| compound | space group | system | theory | result |
|---|---|---|---|---|
| MoSSe | P-3m1 | sheet, 1 layer | PBE+D3(BJ) | average nearest-neighbor distance 2.447 Å; thickness between the outermost atoms 3.245 Å; lattice parameter a 3.215 Å |
| BaCu2As2 | I4/mmm | (101) surface, 3.9 Å film | DFT-r2SCAN | average nearest-neighbor distance 2.532 Å; film thickness (nucleus to nucleus) 2.885 Å; minimum interatomic distance 2.356 Å |
| monoclinic S2 Se1 Te1 Zr2 | Pm | 2D form, N = 2 layers | PBE+D3(BJ) | average nearest-neighbor distance 2.629 Å; thickness between the outermost atoms 9.479 Å; mean spacing of neighbouring layers 6.144 Å |
| orthorhombic As1 In3 Sb2(010) slab | Imm2 | t<sub>film</sub> = 13.8 Å | DFT-PBE | average nearest-neighbor distance 2.743 Å; film thickness (nucleus to nucleus) 12.03 Å; minimum interatomic distance 2.655 Å |
| trigonal Lu1 O3 Y1(11-20) slab | P3m1 | t<sub>film</sub> = 3.6 Å | DFT-PBEsol | average nearest-neighbor distance 2.072 Å; film thickness (nucleus to nucleus) 2.194 Å; minimum interatomic distance 2.039 Å |
| hexagonal hafnium(III) nitride(11-20) slab | P6<sub>3</sub>mc | t<sub>film</sub> = 8.6 Å | DFT-PBEsol | average nearest-neighbor distance 2.060 Å; film thickness (nucleus to nucleus) 7.053 Å; minimum interatomic distance 2.027 Å |
| monoclinic Pt5 S2 Se8 | C2/m | 2D form, N = 2 layers | PBE+D3(BJ) | average nearest-neighbor distance 2.474 Å; thickness between the outermost atoms 7.739 Å; mean spacing of neighbouring layers 4.979 Å |
| tetragonal Au2 Ca2 Pb1(100) slab | P4/mbm | t<sub>film</sub> = 7.9 Å | DFT-PBEsol | average nearest-neighbor distance 2.939 Å; film thickness (nucleus to nucleus) 6.249 Å; minimum interatomic distance 2.853 Å |
| SnSiC2 | R3m | (11-20) surface, 10.0 Å film | DFT-PBE | average nearest-neighbor distance 1.930 Å; film thickness (nucleus to nucleus) 8.874 Å; minimum interatomic distance 1.817 Å |
| magnesium metagermanate | - | film with its surfaces parallel to the (100) planes, around 11 Å in thickness, indices relative to the ordered structure's axes, outermost O exchanged for Te | DFT-PBEsol | average nearest-neighbor distance 2.068 Å; thickness between the outermost atoms 13.96 Å; nearest-neighbor distance between a substituted site and the rest of the film 2.845 Å |
| orthorhombic Hf2 Mg1 O5(001) slab | Cmcm | t<sub>film</sub> = 15.7 Å | DFT-PBE | average nearest-neighbor distance 1.986 Å; film thickness (nucleus to nucleus) 14.67 Å; minimum interatomic distance 1.843 Å |
| tetragonal yttrium oxide iodide | P4/nmm | 2D form, N = 2 layers | PBE+D3(BJ) | average nearest-neighbor distance 2.614 Å; thickness between the outermost atoms 15.13 Å; mean spacing of neighbouring layers 9.133 Å |
| orthorhombic lead zirconate titanate 50/50(010) slab | Amm2 | t<sub>film</sub> = 12.0 Å | DFT-PBEsol | average nearest-neighbor distance 2.029 Å; film thickness (nucleus to nucleus) 11.62 Å; minimum interatomic distance 1.750 Å |
| anti-CdI2-type ditantalum carbide(11-20) slab | - | t<sub>film</sub> = 4.6 Å | DFT-PBEsol | average nearest-neighbor distance 2.099 Å; film thickness (nucleus to nucleus) 3.006 Å; minimum interatomic distance 2.071 Å |
| CoNiSi4 | C2/m | (100) surface, 6.2 Å film | DFT-PBEsol | average nearest-neighbor distance 2.269 Å; film thickness (nucleus to nucleus) 4.416 Å; minimum interatomic distance 2.246 Å |
| SrAgCoAs2 | P4/nmm | (100) surface, 8.7 Å film | DFT-PBE | average nearest-neighbor distance 2.587 Å; film thickness (nucleus to nucleus) 6.728 Å; minimum interatomic distance 2.292 Å |